Calculated properties

When the reaction Ta(NH)Cl2* → Ta(HCl)NCl* on N-terminated ε-TaN(10-11) is calculated with RPBE//rev-vdW-DF2 (remark: only an estimate, as no saddle converged; further bonds break past the saddle; the top lies below the separated reactants or products), the transition-state energy relative to the adsorbed reactant is 2.29 eV.

When cubic carbon (C) in Fd-3m, No. 227 (in biaxial tension in (100), equal strains in the plane, free along its normal) is calculated with r2SCAN meta-GGA (remark: not checked against measurements), the biaxial σ<sub>ideal</sub> (true stress, first peak) is 115.2 GPa, the biaxial engineering strain at peak stress is 26 % and the ideal-strength-to-biaxial-modulus ratio is 0.095.

When Ti incorporated on the Si sublattice where C54-type TiSi<sub>2</sub>(001) coherently joins O-terminated low-quartz SiO<sub>2</sub>(0001) (one antisite atom per 0.59 nm², matched at 1:1 surface cells, rotated by 0.1°, SiO2 strained by -2.9% and -3.4%, with a the shortest axis and c the longest) is calculated with r2SCAN meta-GGA (remark: this method missed its lab check; an idealized interface, with no sites tried inside the SiO2; the host has moments that may be an artifact; the conductor would break within itself first; the fracture surfaces are metastable; the bare oxygen-rich face may have a lower form), the Rice–Wang ΔW<sub>sep</sub> per antisite atom (TiSi<sub>2</sub> fracture surface, < 0 embrittling) is 1.09 eV and the change in work of separation normalised per unit area, antisite on the TiSi<sub>2</sub> fracture surface is 0.30 J/m².

We ran transition-state theory on ωB97M-V//r²SCAN+rVV10 on the reaction Cl* + Si2H6 → H* + SiH2(SiH3)Cl on Cl/Si<sub>0.5</sub>Ge<sub>0.5</sub>(100)-(2×1) (two Cl per dimer, one on each atom) (1.22 nm² cell, gas at 10 Pa) (remark: r2SCAN+rVV10 missed its lab check on sticking probabilities; a lower path may exist; a lower, reacted state exists; one random arrangement of the alloy) and found that its log10 of the site-normalised net rate (s⁻¹) at 150 °C, parallel reactions not considered is -14.9, its log10 of the site-normalised net rate (s⁻¹) at 250 °C, parallel reactions not considered is -11.9, its log10 of the site-normalised net rate (s⁻¹) at 350 °C, parallel reactions not considered is -9.9 and its log10 of the site-normalised net rate (s⁻¹) at 450 °C, parallel reactions not considered is -8.4.

We ran transition-state theory on optB88-vdW//r²SCAN+rVV10 on the reaction N-H* + Hf(NO3)4 → N-Hf(NO3)3* + HNO3 on AlN(0001) with 75% of the surface Al atoms bearing NH<sub>2</sub> and 25% bearing NH<sub>3</sub> (1.00 nm² cell, gas at 10 Pa) (remark: r2SCAN+rVV10 missed its lab check on sticking probabilities; a higher saddle may lie on the way; an upper limit; the polar slab has an unscreened field) and found that its log10 of the reaction probability at 250 °C is -15.2.

We ran r²SCAN+rVV10 on bis(ethylcyclopentadienyl)ruthenium adsorbed on a full inhibitor layer of (tert-butyl)(dimethylamino)dimethylsilane (bound by SiMe2(tBu)(NMe2) + H* → SiC6H15* + C2H7N; 0.7 per nm²) on methylated amorphous SiO<sub>2</sub> with 2.8 Si-CH<sub>3</sub>/nm² and 1.4 OH/nm² (model of SiOCH) (1.45 nm² cell) (remark: not checked against measurements; one patch of a glass that a learned potential made; the slab may have a lower form) and found that its non-dissociative adsorption energy (negative if bound) is -0.81 eV.

When the aqueous equilibrium [Ce(H2O)9]⁴⁺ + HPO4²⁻ ⇌ [Ce(H2PO4)(OH)(H2O)6]²⁺ + 2 H2O (ligand, in any protonation state: phosphate) is calculated with PBE0-D3(BJ)/SMD//B3LYP-D4 with 12 explicit outer waters (remark: the same calculation in ωB97M-V/SMD missed its lab check; the method's mean absolute error on like measurements is 2.2 log units), the common logarithm of the equilibrium binding constant at 25 °C is 12.4.

We ran rev-vdW-DF2 with HSE06 band edges on a selenium atom occupying an arsenic lattice site (SeAs) in CuAu-I AlAs<sub>2</sub>Ga (an ordered alloy, with the pure elements as reservoirs) (remark: not checked against measurements) and found that its formation energy with the Fermi level at midgap is -0.18 eV and its lowest-formation-energy charge state at midgap is 1 e.

We ran HSE06 hybrid DFT on tetragonal CaGe<sub>2</sub>Pt<sub>2</sub> in P4/nmm, No. 129 (r2SCAN structure) and found that its a-axis ρ₀λ figure of merit in the constant-mean-free-path approximation is 9.88 ×10⁻¹⁶ Ω m², its ρλ along the c axis at constant λ is 51.8 ×10⁻¹⁶ Ω m² and its ρ<sub>0λ</sub> from the directionally averaged conductivity in the constant-mean-free-path approximation is 13.5 ×10⁻¹⁶ Ω m².

We ran PBE0-D3(BJ)//ωB97X-D3(BJ) on the gas-phase dissociative ionization e⁻ + Mo(NtBu)F2 → MoF2 + NtBu⁺ (rearranged) + 2 e⁻ (remark: not checked against measurements) and found that its thermodynamic threshold energy at 0 K is 10.69 eV.

When a W atom (bonded to 6 C) of intact adsorbed W(CO)6 on Mo(110) with one threefold-site O atom per two top-layer Mo atoms (2×1 periodicity) (coverage 0.89 per nm²) is calculated with PBEsol ΔSCF on r²SCAN+rVV10 geometries (remark: its lab check passed, but had no case like this; its calibration, in a metal, may not carry over; at best metastable, as a reacted form is lower; less sure for a transition metal in a compound), the W 4f7/2 binding energy (referenced to the Fermi level, calibrated to one measured line) is 31.16 eV.

We ran scalar-relativistic r²SCAN on a neutral Al atom interacting with a neutral Y atom in vacuum (lowest electronic state found) and found that its highest occupied molecular orbital energy at a separation of 0.2 Å is -1.50 eV, its highest occupied molecular orbital energy at a separation of 0.25 Å is -5.47 eV, its highest occupied molecular orbital energy at a separation of 0.3 Å is -5.49 eV, its highest occupied molecular orbital energy at a separation of 0.35 Å is -4.57 eV, its highest occupied molecular orbital energy at a separation of 0.4 Å is -3.83 eV and its highest occupied molecular orbital energy at a separation of 0.45 Å is -3.16 eV.

We ran RPBE//rev-vdW-DF2 on the dissociation of cyclo[C(CH<sub>2</sub>)CHCHCHCH]* into cyclo[C(CH)CHCHCHCH]* and H* on the Si-terminated PtSi(011) surface (axes b < a < c) and found that its transition-state energy relative to the adsorbed reactant is 1.75 eV and its TS energy vs. gas-phase reactant is 0.11 eV.

We ran LC-ωPBE on V_O defect in the interface region of a-HfO<sub>2</sub> on a-SiO<sub>2</sub>, interface model 2 (1.2 Å into the amorphous SiO2 from interface 1, total charge 0, reaction: Si-Si + a free H atom → Si• + H-Si, or a bridge of H) (remark: one path at one site in one model; not checked against measurements) and found that its energy of the initial state relative to the neutral site alone and a free H atom is 0.02 eV, its energy of the transition state relative to the neutral site alone and a free H atom is 0.14 eV and its energy of the final state relative to the neutral site alone and a free H atom is -0.51 eV.

When the third transition state in the aqueous cleavage of the Si-O bond of Si(OSi(OH)3)F2-OSi(OH)3 (a cluster model of SiO2) by water (3 further explicit waters, in pure water, associative path; at this point: Si-O breaks and H transfer) is calculated with ωB97M-V/SMD//B3LYP-D4, the Si(central)–O(leaving) Wiberg index is 0.37, the net atomic charge of the silicon centre from intrinsic atomic orbitals is 1.99 e and the leaving O atom charge (IAO) is -0.92 e.

When an In atom (bonded to 5 O and 1 H; to 6 O without the defect; 2.20 Å from the defect) at an O vacancy holding one H (charge +1; as H on metal; the missing O was bonded to 2 In, 1 Ga and 1 Zn; nearest metals In at 2.1 Å, Ga at 2.1 Å, In at 2.2 Å, Zn at 2.4 Å and Zn at 3.4 Å) in a-InGaZnO (In:Ga:Zn = 4:1:1) is calculated with r2SCAN meta-GGA (remark: such values missed their lab check, which had only other elements; a learned potential made the glass), the quadrupole coupling constant C_Q of ¹¹⁵In is -261 MHz and the η<sub>Q</sub> is 0.70.

We ran rev-vdW-DF2 on SiBr<sub>4</sub>* on Si-terminated Mo<sub>5</sub>Si<sub>3</sub>(110) (remark: this method missed its lab check) and found that its adsorption energy E<sub>ads</sub> (negative = bound) is -0.50 eV and its reaction energy to form it from the gases HBr, SiH<sub>4</sub> and H<sub>2</sub> is -3.50 eV.

We ran r²SCAN-D4//ωB97X-D3(BJ) on the gas-phase dissociation SnMe2Cl2 → SnMeCl2 + CH3 (remark: not checked against measurements) and found that its D_0 is 2.60 eV.

When the reaction Hf* + 4 F* + 2 C2H6(g) → Hf vacancy + HfF2(C2H5)2(g) + 2 HF(g) at a top Hf atom (originally bonded to 6 F) on HfF<sub>4</sub> in the amorphous phase (1.39 nm² cell) is calculated with r²SCAN+rVV10 (remark: this method missed its lab check on which materials etch; one site of one small amorphous model), the overall reaction energy, normalized per atom removed is 7.85 eV.

When the SiCl<sub>3</sub>CH<sub>3</sub>* → SiCl<sub>2</sub>CH<sub>3</sub>* + Cl* step on the Ni-terminated δ-Ni<sub>2</sub>Si(100) slab (axes b < a < c) is calculated with harmonic transition-state theory on rev-vdW-DF2 (remark: this method missed its lab check on barriers), the 200 °C forward rate constant, log10(k/s⁻¹) is 6.7, the 300 °C forward rate constant, log10(k/s⁻¹) is 7.6, the 400 °C forward rate constant, log10(k/s⁻¹) is 8.3, the log10 of the reverse reaction rate per site in s⁻¹ at unit coverages and 300 °C is -1.0 and the log₁₀ of the surface reaction probability per collision from the gas phase at 300 °C is -0.5.

We ran CCSD(T)//ωB97X-D3(BJ) on the gas-phase dissociative electron attachment e⁻ + CoHF2 → CoF2 + H⁻ (remark: not checked against measurements; spin-contaminated) and found that its thermodynamic threshold energy at 0 K is 0.59 eV.

When interstitial O in bixbyite In2O3 in Ia-3 (charge -1, spin 1/2, about C1 symmetry, nucleus: O with 4 In at 2.10 to 2.42 Å and 1 O at 2.23 Å, 2.23 Å from the atom with the most spin) is calculated with PBEsol on HSE06 geometries (remark: this charge is never the stable one), the ¹⁷O A<sub>iso</sub> is -52.5 MHz, the uniaxial hyperfine constant b of the oxygen-17 nucleus (A∥ = a + 2b) is -44.7 MHz, the nuclear quadrupole coupling constant of ¹⁷O is -3.93 MHz and the Voronoi atomic spin population ρ is 0.283 electrons.

We ran rev-vdW-DF2 on the dissociation of adsorbed WOF<sub>2</sub> into adsorbed WOF and F on W(110) (remark: this method missed its lab check) and found that its transition-state energy relative to the adsorbed reactant is 0.16 eV and its TS energy vs. gas-phase reactant is -4.48 eV.

When wurtzite GaN with In on 8.33% of the cation sites ((0001) film at 0% biaxial strain, one quasi-random Ga44In4N48 cell, single domain) is calculated with r²SCAN+rVV10 (remark: not checked against measurements), the piezoelectric coefficient e<sub>33</sub> is 0.85 C/m², the piezoelectric coefficient e<sub>31</sub> is -0.46 C/m², the piezoelectric coefficient e<sub>15</sub> is -0.33 C/m² and the effective thin-film piezoelectric coefficient e<sub>31</sub>,f is -0.68 C/m².

We ran rev-vdW-DF2 on r²SCAN+rVV10 geometries on one NH3 molecule in a-SiCN:H (39 at.% H, Si<sub>36</sub>N<sub>22</sub>C<sub>28</sub>H<sub>54</sub>) (at one cell's lowest site, centred 2.51 Å from the nearest atom of the undisturbed glass, closest contact H to H 2.26 Å) (remark: not checked against measurements; the glass is a bond-switching model) and found that its incorporation energy E<sub>inc</sub> (free-gas reference, negative means bound) is -0.48 eV.

When the initial uptake of RuO4 after the inhibitor thiophene (100 Pa; a full layer wherever it stays) on bare ruthenium(0001) versus amorphous SiO<sub>2</sub>, OH coverage 4.1 nm⁻² (precursor at 10 Pa) is calculated with transition-state theory on rev-vdW-DF2//r²SCAN+rVV10 (no better than guessing on published processes) (remark: this method missed its lab check on sticking probabilities; first steps on ideal surfaces, not a film's selectivity; one patch of a glass that a learned potential made; the limits are for a further step that takes 1 s or no time; the slab has a lower form; this approach missed its lab check on selectivity; uptake on Ru(0001) may be too high), the lower bound on log10 of the ratio of uptake rates, Ru(0001) to SiO<sub>2</sub>, at 150 °C is 12.2, the lower bound on log10 of the ratio of uptake rates, Ru(0001) to SiO<sub>2</sub>, at 250 °C is 10.7, the lower bound on log10 of the ratio of uptake rates, Ru(0001) to SiO<sub>2</sub>, at 350 °C is 9.6, the upper bound on log10 of the uptake-rate ratio, Ru(0001) to SiO<sub>2</sub>, at 150 °C is 24.7, the upper bound on log10 of the uptake-rate ratio, Ru(0001) to SiO<sub>2</sub>, at 250 °C is 23.1 and the upper bound on log10 of the uptake-rate ratio, Ru(0001) to SiO<sub>2</sub>, at 350 °C is 21.9.

We ran rev-vdW-DF2 on SiH<sub>2</sub>OH adsorbed on the Si-terminated (112) surface of tetragonal WSi<sub>2</sub> (remark: some starts fell apart, so it may be short-lived) and found that its total net Bader charge summed over the adsorbate atoms is -0.42 e, its adsorption-induced work function change at a coverage of one adsorbate per 1.24 nm² is -0.45 eV and its highest-frequency harmonic mode of the adsorbate is 3593 cm^-1.

We ran r²SCAN-D4//ωB97X-D3(BJ) on cleavage of the SO<sub>2</sub>(OH)–CF<sub>3</sub> bond in gas-phase CF<sub>3</sub>SO<sub>3</sub>H (parent molecule: trifluoromethanesulfonic acid) (remark: not checked against measurements) and found that its D_0 is 2.59 eV.

When perovskite SrTiO3 with 1 Zr for Ti in 4 formula units ((111) film clamped to the lattice of SrRuO3, space group P1, pseudocubic axes a ≤ b ≤ c) is calculated with DFT-LDA (remark: the same calculation in r2SCAN+rVV10 missed its lab check; for one orientation of the dopants; the cell is polar, so this may be a frozen ferroelectric's response; r2SCAN+rVV10 missed a lab check of how strain shifts anatase's soft mode; omits the quantum motion that keeps real SrTiO3 non-polar), the soft phonon frequency for polarization along a is 52 cm^-1, the polar soft-mode frequency ω<sub>SM</sub> along b is 69 cm^-1, the soft-mode frequency along the c axis is 148 cm^-1, the soft-mode dielectric strength normalised to the sum over all polar phonons (E ∥ a) is 0.41, the relative contribution of the soft mode to the lattice dielectric constant along b is 0.18 and the Δε<sub>soft</sub>/ε<sub>ion</sub> along c is 0.12.

When a Zn atom (bonded to 4 O; 3.47 Å from the defect) at an O vacancy holding one H (charge +1; as H on metal; the missing O was bonded to 3 In and 1 Zn; nearest metals In at 1.9 Å, In at 2.2 Å, In at 2.3 Å, Ga at 3.5 Å and Zn at 3.5 Å) in a-InGaZnO (In:Ga:Zn = 2:1:1) is calculated with r2SCAN meta-GGA (remark: not checked against measurements; a learned potential made the glass; includes a lasting rearrangement of the glass; without the cell's charged background, about 0.2 eV higher per unit of positive charge; with the core hole its sign may differ), the Zn 1s binding energy shift in the initial-state approximation, relative to the Zn mean in the pristine film is 0.19 eV and the initial-state ΔBE(Zn 1s) vs. the same atom without the defect is 0.29 eV.

We ran DFT-LDA on a parallel bilayer of ZrSe2 midway between AbC AbC and AbC BcA stacking (sites lettered from the bottom, anions in capitals) (remark: not checked against measurements; rough, as the gap is nearly or fully closed) and found that its total energy referenced to the AbC AbC stacking order is 45.01 meV per unit cell and its spacing of the atomic planes bounding the van der Waals gap is 3.005 Å.

When gaseous Ge(OH)3 (name: trihydroxogermanium) is calculated with ωB97M-V//ωB97X-D3(BJ) (remark: not checked against measurements), the IP_vert is 8.93 eV, the IP_ad is 7.69 eV, the electron affinity at the fixed neutral geometry is 1.54 eV, the EA_ad is 2.54 eV and the first VDE of the corresponding monoanion is 3.31 eV.